GGA-PBEsol gives Pb6SnO8 [Fm-3m] an E_f of -1.1 eV per atom.

r²SCAN predicts that SnHgSe2 [P3m1] (remark: doubtful: it includes the strain energy of another functional's geometry) has an E_f of -0.2 eV per atom.

HSE06+D3(BJ) gives VNb2WSe8 [Pmm2] (remark: doubtful: it includes the strain energy of another functional's geometry) an E_f of -0.8 eV per atom.

PET-MAD-S 1.6 (machine-learned potential) gives YSc4N5 [I4/m] an E_f of -2.1 eV per atom.

PET-OMat-S (machine-learned potential) gives Rb3TaSeTe3 [Cmc21] (ordered Cm structure with 40% unlike-atom pairs) an E_f of -0.9 eV per atom.

HSE predicts that VMo2TaSe8 [P3m1] (remark: doubtful: it includes the strain energy of another functional's geometry) has an E_f of -0.8 eV per atom.

r2SCAN+rVV10 predicts that As2PTe3 [P-3m1] has an E_f of 0.1 eV per atom.

r²SCAN gives sodium phosphide (Na3P) [Pm-3m] an E_f of -0.3 eV per atom. In experiments on Na3P (Na3As type, P63/mmc), the formation enthalpy is -32 kcal/mol.

MACE-MPA-0 (machine-learned potential) predicts that Ga3Al4N3As4 [Imm2] (remark: doubtful: it relaxed to a cell whose proportions differ from the given one's by over 8%) has an E_f of -0.4 eV per atom.

GGA-PBEsol gives CsDyO2 [R-3m] an E_f of -2.7 eV per atom.

GGA-PBEsol predicts that Pt3Co4Ge4 [P3m1] has an E_f of -0.2 eV per atom.

r²SCAN gives Sc3Au2Zn2In2 [Cm] an E_f of -0.6 eV per atom.

GGA-PBEsol predicts that BaSrSi4 [P2/m] has an E_f of -0.4 eV per atom.

PET-OMat-S (machine-learned potential) predicts that Ag2Cu4Pt3Sn3 [P3m1] has an E_f of -0.1 eV per atom.

rev-vdW-DF2 gives VPtSe3Te [C2/m] an E_f of -0.4 eV per atom.

rev-vdW-DF2 gives SnIn4Te7 [P-3m1] an E_f of -0.3 eV per atom.